First-principles data

A neutral N-on-C antisite in CoLiCs$_2$C$_6$N$_6$ (Fm-3m, #225) (32-atom simulation cell) was studied in DFT-LDA, where its total spin moment per cell equals 1 μ_B and its largest atomic spin magnetic moment equals 0.652 μ_B.

A neutral Ba vacancy in BaKSb (P31m, #157) (27-atom simulation cell) was studied in DFT (PBEsol) (remark: doubtful: the moment doesn't fit the electron count, so bands are partly filled on this k-mesh), where its total spin moment per cell equals 1.012 μ_B and its largest atomic spin magnetic moment equals 0.238 μ_B.

Within r²SCAN+D3(BJ), Al substituting for Pt in PtS2O8 (C2/m) (1 in 4) is found to have a total spin moment per cell of 1 μ_B and a largest atomic spin magnetic moment of 0.216 μ_B.

A neutral Cd vacancy (site 3 of 4) in ordered Cd$_{0.8}$Zn$_{0.2}$Se$_{0.2}$Te$_{0.8}$ (Cm, #8) (30-atom simulation cell) was studied in DFT-LDA (remark: doubtful), where its total spin moment per cell equals 0.483 μ_B and its largest atomic spin magnetic moment equals 0.103 μ_B.

Within WC, a W substitutional on Ti in ramsdellite-type TiO$_2$ (1/8 substitution) (remark: doubtful: the moment doesn't fit the electron count, so bands are partly filled on this k-mesh) is found to have a total spin moment per cell of 1.823 μ_B and a largest atomic spin magnetic moment of 0.726 μ_B.

Within r²SCAN+rVV10, La substituting for Ba (site 2 of 4) in Ba5CrN5 (C2/m) (1 in 20) is found to have a total spin moment per cell of 1 μ_B and a largest atomic spin magnetic moment of 0.042 μ_B.

Within AM05, an As substitutional on Se in BiSeO (I4/mmm, #139) (1/10 substitution) (remark: doubtful: the moment doesn't fit the electron count, so bands are partly filled on this k-mesh) is found to have a total spin moment per cell of 0.518 μ_B and a largest atomic spin magnetic moment of 0.078 μ_B.

A N substitutional on S (site 2 of 3) in gamma-Li$_3$PS$_4$ (1/16 substitution) was studied in r2SCAN meta-GGA, where its total spin moment per cell equals 1 μ_B and its largest atomic spin magnetic moment equals 0.459 μ_B.

A neutral O self-interstitial in Co$_3$MnMgO$_8$ (C2, #5) (26-atom simulation cell) was studied in N12, where its total spin moment per cell equals 7.999 μ_B and its largest atomic spin magnetic moment equals 2.579 μ_B.

A neutral Zn vacancy (site 3 of 3) in ZnO (R3m) (24-atom cell) was studied in r2SCAN meta-GGA, where its total spin moment per cell equals 1.999 μ_B and its largest atomic spin magnetic moment equals 0.379 μ_B.

A neutral H vacancy in CsRbHCl (R3m) (28-atom cell) was studied in DFT (PBEsol), where its total spin moment per cell equals 1.002 μ_B and its largest atomic spin magnetic moment equals 0.017 μ_B.

Neutral F in an interstitial position in Cu$_2$MgO$_4$ (I4$_1$/amd, #141) (28-atom simulation cell) was studied in DFT (PBEsol), where its total spin moment per cell equals 0.973 μ_B and its largest atomic spin magnetic moment equals 0.269 μ_B.

A neutral Ni interstitial in Ba2La2NiTe2O12 (R-3) (38-atom cell) was studied in r²SCAN+rVV10 (remark: doubtful: the moment doesn't fit the electron count, so bands are partly filled on this k-mesh), where its total spin moment per cell equals 4.152 μ_B and its largest atomic spin magnetic moment equals 1.474 μ_B.

Within HSE06 hybrid DFT, a Bi substitutional on Sn in ordered Sn$_{0.125}$Ge$_{0.25}$Si$_{0.625}$ (P-42m, #111) (1/4 substitution) (remark: doubtful) is found to have a total spin moment per cell of 0.000 μ_B and a largest atomic spin magnetic moment of 0.000 μ_B.

Within HSE06 hybrid DFT, a neutral Bi vacancy (site 1 of 2) in Bi$_2$RuLiO$_6$ (R3, #146) (30-atom simulation cell) (remark: not the ground state) is found to have a total spin moment per cell of 6 μ_B and a largest atomic spin magnetic moment of 1.840 μ_B.

Within r2SCAN meta-GGA, a neutral Li vacancy (6-fold site) in Li$_4$NaNBr$_2$ (R-3m, #166) (32-atom simulation cell) is found to have a total spin moment per cell of 1 μ_B and a largest atomic spin magnetic moment of 0.405 μ_B.

A Hg substitutional on Ga in ordered In$_{0.75}$Ga$_{0.25}$Se (Pmm2, #25) (1/4 substitution) was studied in r²SCAN+D3(BJ) (remark: doubtful: the moment doesn't fit the electron count, so bands are partly filled on this k-mesh), where its total spin moment per cell equals 0.556 μ_B and its largest atomic spin magnetic moment equals 0.035 μ_B.

A Zn substitutional on Cu in CuAg$_3$F$_8$ (R-3m, #166) (1/4 substitution) was studied in r²SCAN+rVV10, where its total spin moment per cell equals 3 μ_B and its largest atomic spin magnetic moment equals 1.077 μ_B.

A C substitutional on N in MgHN (Ama2, #40) (1/16 substitution) was studied in DFT (PBEsol), where its total spin moment per cell equals 1 μ_B and its largest atomic spin magnetic moment equals 0.169 μ_B.

Within vdW-DF2, a Ni substitutional on Ga in chalcopyrite GaCuSe$_2$ (I-42d, #122) (1/10 substitution) (remark: doubtful: the moment doesn't fit the electron count, so bands are partly filled on this k-mesh) is found to have a total spin moment per cell of 2.185 μ_B and a largest atomic spin magnetic moment of 0.977 μ_B.

A neutral Ca vacancy in Ca2SnS4 (Pbam) (28-atom cell) was studied in DFT (PBEsol) (remark: doubtful: the moment doesn't fit the electron count, so bands are partly filled on this k-mesh), where its total spin moment per cell equals 1.329 μ_B and its largest atomic spin magnetic moment equals 0.147 μ_B.

A neutral H vacancy in TaTe$_2$H (R3m, #160) (28-atom simulation cell) was studied in r²SCAN+D3(BJ), where its total spin moment per cell equals 1 μ_B and its largest atomic spin magnetic moment equals 0.121 μ_B.

Within r²SCAN+rVV10, W substituting for Cr (site 1 of 2) in Cr3Mn3O8 (C2/m) (1 in 6) (remark: not the ground state; doubtful: the moment doesn't fit the electron count, so bands are partly filled on this k-mesh) is found to have a total spin moment per cell of 40.88 μ_B and a largest atomic spin magnetic moment of 4.124 μ_B.

Within MGGAC, a Ni substitutional on Cu (site 2 of 2) in kesterite ZnCu$_2$GeS$_4$ (dopant: Ni, 25%) is found to have a total spin moment per cell of 0.999 μ_B and a largest atomic spin magnetic moment of 0.923 μ_B.